Computed values

1. silicon nitride wet-etch step in which aqueous H3O⁺ breaks the Si-N bond of the model cluster Si(NH2)3-NHSiH3 by acid hydrolysis, with 3 extra explicit water molecules and 1 M etchant, via an associative route: ωB97M-V/C-PCM//B3LYP-D4 (remark: this method missed its lab check; probably overstates the barrier, as another protonated group would leave first; another path, with a much lower barrier, may be taken instead; ωB97M-V's Si-N barriers are far below those from measured etch rates) Gibbs energy barrier at 25 °C (largest rise from the reactants or any minimum reached first) 62.4 kJ/mol, log10 of the Eyring rate per bond in s⁻¹ (25 °C, 1 mol/L of etchant) 1.9
2. C2H4 on amorphous Si3N4 bearing NH2 and NH at 4.3 and 4.3 per nm², respectively, adsorbed without dissociation, 0.86/nm²: RPBE-D3//r²SCAN+rVV10 (remark: not checked against measurements; one small patch, and a learned potential made the glass; the surface is metastable, as it has a lower form; at best metastable, as a reacted form is lower in r2SCAN+rVV10) adsorption energy (negative if bound) -0.37 eV